Calculated properties

With DFT-PBEsol, we obtain for cubic Fe$_{2}$CoSn (#216) an energy of formation of 0.0 eV per atom. With SevenNet-0 (machine-learned potential), we obtain for monoclinic FePt$_{4}$Ni$_{2}$Pd (#6) an energy of formation of -0.1 eV per atom.